## Cu in Fm$\bar{3}$m, No. 225, pair of substitutional nickel (replacing copper) and interstitial oxygen atoms, 108-site supercell
r²SCAN results
remark: not checked against measurements
maximum binding energy among the configurations examined (attraction positive): 0.088 eV

## Co(acac)2 adsorbed on Si-terminated CoSi2(111), acac: acetylacetonate
r²SCAN+rVV10//rev-vdW-DF2 results
remark: the same calculation in rev-vdW-DF2 missed its lab check; may be bound too weakly, as this method favours another spin
chemisorption or physisorption energy (negative if bound): -2.17 eV
ΔE$_{form}$ (ref. Co(s), CH$_{4}$(g), H$_{2}$O(g), H$_{2}$(g)): 10.21 eV

## gas-phase DI process e⁻ + SiO(OH) → 2e⁻ + SiO⁺ + OH
B2GP-PLYP-D3(BJ)//ωB97X-D3(BJ) results
remark: not checked against measurements
thermochemical onset at 0 K: 14.22 eV

## isolated slab with 3 metal-atom layers built from bulk P21/c ZrO$_{2}$ in the (100) orientation, bare
one-shot HSE06 on r²SCAN+rVV10 orbitals and geometries results
remark: not checked against measurements; the k-mesh can miss a band edge
ionization energy of the surface with the higher vacuum level: 7.67 eV
ionization energy (IE) on the side with the lower vacuum energy: 6.49 eV
electron affinity referenced to the higher of the slab's two vacuum levels: 3.30 eV
electron affinity relative to the lower of the film's two vacuum levels: 2.12 eV
computed band gap (counting any surface states): 4.37 eV

## bare RuAl(110), surface Ru atom (bonded to 6 Al and 4 Ru, and to 2 Cl of the adsorbate; 0.1 Å above the adsorbate-free surface's top heavy atom) beside reacted PCl3 (split into P (on Al and Ru) and 3 × Cl (on Al and Ru)), coverage 1.00 per nm²
RPBE ΔSCF on r²SCAN+rVV10 geometries results
remark: its lab check passed, but had no case like this; its calibration, in a metal, may not carry over; other products may be lower
Ru 3d5/2 binding energy (referenced to the Fermi level, calibrated to one measured line): 278.77 eV

## Hf$_{0.5}$Zr$_{0.5}$O$_{2}$:Gd,Si (antipolar Pbca, Gd = 6.25% of cations, Si = 3.12% of cations, compensating V_O = 1.56% of O sites), stress-free, one quasi-random Zr15Hf14Gd2SiO63 cell
r²SCAN+rVV10 results
remark: not checked against measurements
pseudocubic lattice parameter, shortest axis: 5.040 Å
second-longest pseudocubic lattice parameter: 5.095 Å
longest edge of the pseudocubic cell: 5.241 Å

## amorphous In-Ga-Zn oxide (In:Ga:Zn = 3:1:2), 24 Zn atoms, defect-free, quenched sample 1
r²SCAN with semicore states results
remark: such values missed their lab check; a learned potential made the glass
⁶⁷Zn C_Q magnitude averaged over all sites: 19.6 MHz
mean absolute value of C_Q (e²qQ/h) for ⁶⁷Zn in the 21 ZnO4 polyhedra: 19.7 MHz
mean absolute value of C_Q (e²qQ/h) for ⁶⁷Zn in the 3 ZnO5 polyhedra: 19.2 MHz

## bare Si(100) p(2×2) surface with tilted dimers, C atom (in C3H10NSi; bonded to 3 H and Si; one of 3 alike) of reacted SiMe3(NHSiMe3) (split into C3H9Si (on Si) and C3H10NSi (on Si)), coverage 0.85 per nm²
r²SCAN ΔSCF on r²SCAN+rVV10 geometries results
remark: its lab check passed, but had no case like this; other products may be lower
C 1s core ionization energy (relative to the vacuum level of the surface with no adsorbate, calibrated using one experimental peak): 288.90 eV

## Au$_{3}$Zr in Pmmn, No. 59, r2SCAN structure, axes a < c < b
r²SCAN + Boltzmann transport with a constant relaxation time results
remark: this method missed its lab check on Hall coefficients for a constant mean free path; the mean Hall coefficient's sign depends on the scattering that is assumed; so anisotropic that a polycrystal's value can lie far from the mean
normal Hall coefficient at 295 K (low field along a, negative for n-type conduction): -3.12 ×10⁻¹⁰ m³/C
ordinary low-field Hall coefficient R$_{H}$ for B ∥ b at 295 K (negative for electrons): -1.19 ×10⁻¹⁰ m³/C
initial slope dρ_H/dB of the ordinary Hall resistivity at 295 K for B ∥ c (negative if electron-like): -1.33 ×10⁻¹⁰ m³/C
ordinary R$_{H}$ at 295 K (low-field limit, directional average, negative if electron-like): -1.88 ×10⁻¹⁰ m³/C

## interstitial H in non-crystalline In-Ga oxide of metal ratio In:Ga = 1:5, 180-atom sample no. 3
r²SCAN + transition-state theory results
remark: a learned potential made the glass; not checked against measurements
proton-to-deuteron diffusion coefficient ratio at 100 °C: 1.9
proton-to-deuteron diffusion coefficient ratio at 200 °C: 1.6
proton-to-deuteron diffusion coefficient ratio at 300 °C: 1.5
proton-to-deuteron diffusion coefficient ratio at 400 °C: 1.4

## an O vacancy in amorphous In-Ga oxide (In:Ga = 1:1), mean over samples
DD-PBE0 + transition-state theory with r²SCAN prefactors results
remark: a learned potential made the glass; not checked against measurements
Arrhenius E$_{a}$ of defect diffusivity D, charge +2, 100–400 °C: 1.43 eV

## GaAs (F-43m) with S on 3.7% of the As sites (8.1×10²⁰ cm⁻³), periodic array of neutral dopants, at the undoped r2SCAN lattice, no spin-orbit coupling
HSE06 on r²SCAN geometries results
remark: this method missed its lab check; the sampled k-points may miss some valleys
optical band gap widening (undoped host, same electron concentration, jellium background): 0.783 eV
optical mass of the pristine host at the same free-electron density with compensating jellium: 0.202 mₑ
bare plasma energy of the jellium-doped host at the same electron density: 2.36 eV

## interstitial O at the coincidence interface of B20 CoSi(001) with O-terminated α-quartz SiO2(0001), one solute atom per 1.54 nm², matched at 8:7 surface cells, rotated by 0°, SiO2 strained by 2.9% and 1.8%
RPBE results
remark: not checked against measurements; an idealized interface, with no sites tried inside the SiO2; the partner has distorted; the host has moments that may be an artifact; the interface was relaxed in a higher electronic state
most negative segregation energy from an interstitial site in bulk CoSi (negative if segregation is favoured): -3.74 eV

## amorphous InGaZnO4, Zn atom (bonded to 4 O; 2.99 Å from the defect) at interstitial H (charge -1; as a hydroxyl; nearest metals Zn at 2.4 Å, Zn at 2.4 Å, Zn at 2.4 Å, Zn at 2.9 Å and Zn at 3.0 Å)
r²SCAN results
remark: such values missed their lab check; a learned potential made the glass; metals trap two of the electrons, and in HSE06 such forms are almost never as stable as charge +1; includes a lasting rearrangement of the glass
⁶⁷Zn quadrupole coupling C_Q (eQV_zz/h): 25.4 MHz
quadrupolar asymmetry: 0.13

## pristine platinum (111) substrate, O atom (in MoO2; bonded to Mo; one of 2 alike) of the adsorbed product of the step MoO2Cl* → MoO2* + Cl* (earlier: MoO2Cl2 dissociates at its bond to Cl), coverage 0.94 per nm²
r²SCAN ΔSCF on r²SCAN+rVV10 geometries results
remark: not checked against measurements; the program warned about the relaxation's electronic state; the product may have lower forms
O 1s CLS vs. Mo-bonded O in gas-phase MoO$_{2}$Cl$_{2}$ (WF of the adsorbate-free surface added): -3.55 eV
O 1s XPS shift due to initial-state effects, relative to Mo-bound O in MoO$_{2}$Cl$_{2}$ vapor, after adding the work function of the surface without adsorbate: -0.79 eV
O 1s BE shift due to final-state effects, referenced to O bound to Mo in MoO$_{2}$Cl$_{2}$ vapor (WF of the adsorbate-free surface added to the BE): -2.76 eV

## tetragonal (P42/nmc) HfO2 with Al on 12.5% of the cation sites and F on 6.25% of the anion sites, stress-free, one quasi-random Hf28Al4O60F4 cell
HSE06 on r²SCAN+rVV10 geometries results
remark: not checked against measurements; a more distorted form of the stress-free polar phase is lower; the tetragonal cell is distorted, and is tetragonal only on average
offset of the highest occupied level from that of the polar Pca2_1 phase, aligned at the anions: -0.06 eV
E$_{CBM}$ − E$_{CBM}$(polar Pca21 phase), aligned at the anions: -0.08 eV